First-principles data

With PBEsol ΔSCF on r2SCAN+rVV10 geometries, we obtain for an O atom (in O4Ru; bonded to Ru) of reacted RuO4 (split into O3Ru (on Mo) and O (on Mo)) on (110) surface of molybdenum with a 2×1 superstructure of oxygen in threefold hollows at half-monolayer coverage (adsorbed at a surface density of 0.89 × 10¹⁴ per cm²) (remark: its lab check passed, but had no case like this; other products may be lower) an O 1s core-level binding energy (CLBE, Fermi-level reference, aligned to one measured peak) of 529.65 eV.

With ωB97M-V//ωB97X-D3(BJ), we obtain for the precursor complex for gas-phase conversion of Al(CH3)3 and Si(NH2)4 into Al(CH3)2(NH2) and Si(CH3)(NH2)3 (singlet; second reactant: a molecular model of an amino group; surface modeled: silicon nitride) (remark: not checked against measurements) an enthalpy change from the free reactants at 298 K of -104.3 kJ/mol.

With rev-vdW-DF2, we obtain for CC(O)CHCO/Ru(10-11) a minimum adsorbate–surface C–Ru distance of 2.00 Å, a minimum adsorbate–surface O–Ru distance of 2.11 Å, a length of the longest C-C bond within the adsorbed species of 1.45 Å, a maximum C-O bond length within the adsorbate of 1.35 Å and a C–H bond length in the adsorbate of 1.09 Å.

Calculations on Cl⁻ formation from gaseous HfCl4(OH2) by electron-induced ion-pair dissociation, leaving HfCl3(OH2)⁺ with ωB97M-V//ωB97X-D3(BJ) (remark: not checked against measurements) yield an Eth (thermochemical, 0 K) of 7.64 eV.

With RPBE//rev-vdW-DF2, we obtain for CFO(ads) → CF(ads) + O(ads) on the Co(0001) surface an activation barrier relative to the adsorbed reactant of 1.16 eV.

Calculations on the reaction Ru(chd)(CO)2* → Ru(CO)2* + chd* on Al-terminated RuAl(100) (chd: 1,3-cyclohexadiene) with harmonic transition-state theory on optB88-vdW//rev-vdW-DF2 (remark: the same calculation in rev-vdW-DF2 missed its lab check on barriers; no saddle was found on the path) yield a log10 of the forward rate constant in s⁻¹ at 200 °C of 7.9, a log10 of the forward rate constant in s⁻¹ at 300 °C of 8.9, a log10 of the forward rate constant in s⁻¹ at 400 °C of 9.7 and a log10 of the backward rate constant in site⁻¹ s⁻¹ at 300 °C and unit coverages of 4.8.

With r2SCAN meta-GGA, we obtain for missing N atom near the interface of a Si2N2O film on Si(001) (layer: amorphous Si2N2O, distance from interface 2: 1.7 Å, bonded atoms: 3 Si) (remark: one site in one model; a nearby site is lower; a lower state of another sort isn't counted; the same calculation in HSE06 missed its lab check) an effective correlation energy U (negative for negative-U behavior), charge state 0 of 0.59 eV.

Calculations on the gas-phase dissociative electron attachment e⁻ + AlMe2(SH) → AlMe2⁻ + SH with r2SCAN-D4//ωB97X-D3(BJ) (remark: not checked against measurements) yield an Eth (thermochemical, 0 K) of 3.36 eV.

With PBE0-D3(BJ)//ωB97X-D3(BJ), we obtain for the gas-phase ligand exchange Si(CH3)3(N(CH3)2) + SiH2Cl2 → SiCl(CH3)3 + SiH2ClN(CH3)2 (remark: not checked against measurements) an activation enthalpy at 298 K relative to the separated reactants on the singlet surface of 72.4 kJ/mol.

Calculations on lutetium aluminum silicide (Lu2AlSi2) (space group Immm, orthorhombic) (structure optimized with r2SCAN, axes chosen so that c > b > a) with r2SCAN + Boltzmann transport with a constant mean free path (remark: this method missed its lab check; so anisotropic that a polycrystal's value can lie far from the mean) yield a low-field ordinary Hall constant at 295 K for a field applied along the a direction (positive if hole-like) of 4.64 ×10⁻¹⁰ m³/C, a low-field Hall coefficient R0 for H ∥ b at T = 295 K of 5.34 ×10⁻¹⁰ m³/C, a low-field ordinary Hall coefficient RH at 295 K for B ∥ c of 2.81 ×10⁻¹⁰ m³/C and an ordinary Hall effect (OHE) coefficient averaged over orientations at 295 K (weak field, negative for electrons) of 4.27 ×10⁻¹⁰ m³/C.

Calculations on the gas-phase dissociative electron attachment e⁻ + Nb(NtBu)F2 → NbF2 + NtBu⁻ with B2GP-PLYP-D3(BJ)//ωB97X-D3(BJ) (remark: not checked against measurements) yield an Eth (thermochemical, 0 K) of 5.24 eV.

Calculations on the gas-phase dissociation RuO(OH)2 → Ru(OH)2 + O with CCSD(T)//ωB97X-D3(BJ) (remark: not checked against measurements; some of this molecule's thresholds have a large triples correction; a ground state's spin is unsure) yield a bond dissociation energy (BDE) at 0 K of 4.71 eV.

With rev-vdW-DF2, we obtain for CNH2/Ir(111) a minimum adsorbate–surface C–Ir distance of 2.00 Å, a C–N bond length in the adsorbate of 1.35 Å and a N–H bond length in the adsorbate of 1.02 Å.

With LAK on r2SCAN geometries, we obtain for the 24 Zn atoms in am-InGaZnO4 (no defects, quench #4) (remark: such values missed their lab check; a learned potential made the glass) an absolute zinc-67 quadrupolar coupling C_Q averaged over all zinc atoms of 23.8 MHz and an average magnitude of C_Q(⁶⁷Zn) for the 21 Zn atoms bonded to 4 O of 22.7 MHz.

Calculations on near-interface oxygen vacancy in a-Al2O3/a-InGaZn4O7 (3-coordinated site (all Al) in a-Al2O3, 4.1 Å away from interface 1, EF at the top of the a-InGaZn4O7 valence band, μ set by molecular O2) with r2SCAN meta-GGA (remark: one site in one model; not checked against measurements) yield a defect formation energy in charge state +1 of 3.87 eV.

Calculations on the aqueous Si(OH)F2-OSiH3 + NH2O⁻ reaction (Si–O cleavage, SiO2 cluster model) (3 additional explicit water molecules, 1 M etchant, associative mechanism) with LC-ωPBE-D3(BJ)/SMD//B3LYP-D4 (remark: this method missed its lab check) yield an effective activation Gibbs energy at 25 °C (maximum rise above the lowest preceding minimum, reactants included) of 70.0 kJ/mol and a log10(k_Eyring/s⁻¹) per bond at 25 °C with 1 mol/L etchant of 0.5.

With HSE06 at r2SCAN's lattice, we obtain for interstitial N in β-Si3N4 (space group P63/m) (charge -3, C3h symmetry, atom: the defect's N, with 3 Si as neighbours) an ωE (stiffest axis, all other atoms clamped) of 903 1/cm.

With scalar-relativistic r2SCAN, we obtain for an isolated neutral Mg–Mn atom pair (projectile: Mg, target: Mn at rest, energy: lab frame, scattering: classical, potential: repulsive part, state: lowest found) (remark: not checked against measurements) a cross-section for nuclear stopping at an energy of 144 eV of 181 eV Å², a cross-section for nuclear stopping at an energy of 433 eV of 302 eV Å², a cross-section for nuclear stopping at an energy of 1442 eV of 456 eV Å² and a cross-section for nuclear stopping at an energy of 4327 eV of 626 eV Å².

Calculations on the gas-phase ion-pair formation e⁻ + B(OH)2 → B(OH)⁺ + OH⁻ + e⁻ with ωB97M-V//ωB97X-D3(BJ) (remark: not checked against measurements) yield an Eth (thermochemical, 0 K) of 12.09 eV.

Calculations on an isolated neutral Fe–Y atom pair (zero of energy at infinitely separated atoms, lowest electronic state obtained) with scalar-relativistic ωB97M-V (remark: not checked against measurements) yield an interaction energy at a separation of 0.25 Å of 10357.7 eV, an interaction energy at a separation of 0.3 Å of 6841.8 eV, an interaction energy at a separation of 0.35 Å of 4537.6 eV, an interaction energy at a separation of 0.4 Å of 3142.4 eV, an interaction energy at a separation of 0.45 Å of 2257.4 eV and an interaction energy at a separation of 0.5 Å of 1650.5 eV.

With HSE06 hybrid DFT, we obtain for polar orthorhombic (Pca21) Hf0.5Zr0.5O2 with Mg on 3.12% of the cation sites and compensating vacancies on 1.56% of the O sites (stress-free, one quasi-random Zr16Hf15MgO63 cell) (remark: not checked against measurements) a calculated energy band gap (counting any defect levels) of 5.31 eV.

With RPBE on r2SCAN geometries, we obtain for Na hopping between interstitial positions in titanium aluminum nitride (TiAlN2) (space group I4_1/amd, tetragonal) (chemically ordered alloy) (remark: not checked against measurements; a lower, disordered structure isn't counted) an energy barrier for migration parallel to [001] of 1.27 eV, an Em (3D) of 1.27 eV, a dissolution energy of Na at the rate-limiting saddle point (reference: bulk sodium) of 10.26 eV, an energy cost of the true interstitial over the most stable form, where it replaces a host atom on its site of 1.11 eV and a direct interstitial hopping barrier (no intermediate substitutional configuration) of 0.16 eV.

Calculations on the gas-phase reaction YCp3(thf) → YCp3 + THF (thf: tetrahydrofuran) with a collision-limit estimate on ωB97M(2)//PBE0-D3(BJ) (remark: not checked against measurements) yield a log10 k∞ (s⁻¹), upper bound, 200 °C of 11.2 and a log10 k∞ (s⁻¹), upper bound, 300 °C of 12.4.

With r2SCAN+rVV10, we obtain for the etch step Cl(g) → Cl (on the site's own Si), with none of the surface's bonds parted (the first reaction of Cl• near the Si-Si back bond of (*Si)3SiCl) on Si(111) covered by 1 ML H (one per top Si atom) (cell area 1.15 nm²) (remark: a structure isn't fully relaxed; its electronic state is in doubt; the etchant has already bound at the start; the saddle may be that of another motion) a vibrational zero-point correction to ΔE‡, relative to the first structure on the path of -0.02 eV.

With r2SCAN+rVV10, we obtain for Hf0.5Zr0.5O2:Co (Pca2₁, 3.12% cation-site substitution, 1.56% of O sites vacant for charge balance) (zero stress, single Zr16Hf15CoO63 SQS, homogeneous polarization switching via the tetragonal phase) a mean anion travel with respect to the cation sublattice of 0.539 Å and a path-averaged Z* per anion of -1.96 e.

With scalar-relativistic r2SCAN, we obtain for an isolated pair of neutral Al and Sn atoms (lowest electronic state found) (remark: the basis may hold a barely bound electron too tightly) an energy of the highest occupied orbital at an internuclear distance of 0.4 Å of -0.51 eV.

Calculations on an isolated pair of neutral Co and Tl atoms (lowest electronic state found, spin-unrestricted) with scalar-relativistic r2SCAN yield an expectation value of the total spin-squared operator S² at r = 0.8 Å of 2.01, an expectation value of the total spin-squared operator S² at r = 0.9 Å of 2.02, an expectation value of the total spin-squared operator S² at r = 1 Å of 2.02, an expectation value of the total spin-squared operator S² at r = 1.1 Å of 2.01, an expectation value of the total spin-squared operator S² at r = 1.2 Å of 2.13 and an expectation value of the total spin-squared operator S² at r = 1.3 Å of 0.00.

With r2SCAN+rVV10, we obtain for molybdenum cluster (n = 5) on a monolayer WS2 support (remark: this method missed its lab check; reactions weren't searched for, so a lower one may exist) an energy of a surface-bond-breaking form relative to the ground-state intact form of -1.88 eV.

Calculations on a free-standing (110) film of 7 cation layers cut from polar orthorhombic (Pca21) Hf0.5Zr0.5O2 (polar axis c, Hf and Zr in alternate planes, bare) with PBEsol on r2SCAN+rVV10 geometries (remark: not checked against measurements) yield a surface energy (mean of both faces) of 1.70 J/m2, an E_rel (reference: bulk monoclinic P21/c) of 612.3 meV per cation, a parent-crystal ΔE vs. bulk monoclinic (P21/c) of 55.8 meV per cation and a magnitude of the vacuum-level offset between the two faces of 0.14 eV.

Calculations on the gas-phase dissociation SiMe3(OMe)⁺ → SiMe3⁺ + OCH3 with ωB97M-V//ωB97X-D3(BJ) (remark: not checked against measurements) yield a fragmentation energy at 0 K of 1.92 eV.

Calculations on a Zn atom (bonded to 4 O; 2.85 Å from the defect) at an O vacancy holding one H (charge +1; as H on metal; the missing O was bonded to 3 In and 1 Zn; nearest metals Zn at 2.0 Å, In at 2.1 Å, In at 2.2 Å, In at 2.7 Å and Zn at 2.8 Å) in amorphous In-Zn oxide (In:Zn = 1:3) with r2SCAN meta-GGA (remark: not checked against measurements; a learned potential made the glass; without the cell's charged background, about 0.2 eV higher per unit of positive charge; with the core hole its sign may differ) yield a Zn 1s XPS binding energy shift (initial-state approximation) referenced to the mean of all Zn sites in the defect-free film of 0.23 eV and an initial-state Zn 1s core-level binding energy shift relative to the same atom in the defect-free structure of -0.23 eV.

With ωB97M-V/C-PCM//B3LYP-D4, we obtain for the aqueous reaction H15FSi10 (SMILES F[SiH]1[SiH]2[SiH2][SiH]3[SiH2][SiH]([SiH2]2)[SiH2][SiH]1[SiH2]3) + H2O → H17FOSi10 (SMILES O[SiH](F)[SiH]1[SiH2][SiH]2[SiH2][SiH2][SiH2][SiH]([SiH2]2)[SiH2]1) (undissociated molecules at 1 mol/L in pure water, no explicit solvent) (remark: checked against only a few measurements) a ΔG_rxn at 25 °C of -64.9 kJ/mol.